Computed values

With LDA, we obtain for TlGaSSe [P3m1] a formation energy from the elements of -0.37 eV per atom.

With r2SCAN, we obtain for BBaBiS4 [C2/m, No. 12] a formation energy from the elements of -1.12 eV per atom.

Calculations on Nb4Mn [I4/m] with HSE06 yield a formation energy from the elements of 0.30 eV per atom.

With PBEsol, we obtain for Ni7Rh3 [C2/m, No. 12] a formation energy from the elements of 0.05 eV per atom.